Computed values

Ti₄RuAu (P4/mmm, no. 123), +1.2% uniaxial strain along [001]
functional: r²SCAN
⟨ε_⊥⟩: -0.392 %

Pd₆BiAs (R3̄m, no. 166), +0.75% uniaxial strain along [0001]
functional: r²SCAN
⟨ε_⊥⟩: -0.235 %

BaZn2Bi2 (I4/mmm), +0.5% uniaxial strain along [110]
functional: r²SCAN
remark: doubtful: the k-mesh, or the interpolation on it, may be too coarse
⟨ε_⊥⟩: -0.238 %

infinite-layer LaNiO₂, +0.8% uniaxial strain along [001]
functional: r²SCAN
⟨ε_⊥⟩: -0.151 %